Calculated properties

crystal, case, method, remark, "ε_⊥^S (static, E ⊥ c)", ε_33^S (static)
wurtzite Al0.75Sc0.25N with Ga on 33.3% of the cation sites, "stress-free, one quasi-random Al20Ga16Sc12N48 cell", DFT (PBEsol), -, 10.21, 12.76
"AlN (wurtzite), Mg content 16.7% and Si content 16.7% of cation sites", "(0001) growth plane, -3% biaxial strain, disorder represented by a single quasi-random Al₃₂Mg₈Si₈N₄₈ supercell", DFT (PBEsol), not checked against measurements, 8.18, 9.57
wurtzite Al0.75Sc0.25N with As on 4.17% of the anion sites, "stress-free, one quasi-random Al36Sc12N46As2 cell", DFT (LDA), -, 10.25, 13.48
wurtzite AlN with La on 4.17% of the cation sites, "stress-free, one quasi-random Al46La2N48 cell", hybrid DFT (HSE06), -, 8.53, 10.21
Zr-substituted wurtzite AlN (cation-site fraction 6.25%) with compensating cation vacancies (cation-site fraction 2.08%), "(0001) growth plane, -3% biaxial strain, disorder represented by a single quasi-random Al₄₄Zr₃N₄₈ supercell", r2SCAN+rVV10, not checked against measurements, 8.05, 10.92
wurtzite AlN with B on 8.33% of the cation sites, "stress-free, one quasi-random Al44B4N48 cell", hybrid DFT (HSE06), -, 8.05, 9.52
wurtzite AlN with Sc on 4.17% of the cation sites, "stress-free, one quasi-random Al46Sc2N48 cell", r2SCAN+rVV10, -, 7.97, 9.52
wurtzite-structure Al₀.₈₃Sc₀.₁₇N with 8.33% of its cation sites occupied by Ga, "zero stress, one Al₃₆Sc₈Ga₄N₄₈ special quasirandom structure (SQS)", DFT (r2SCAN), -, 8.80, 10.99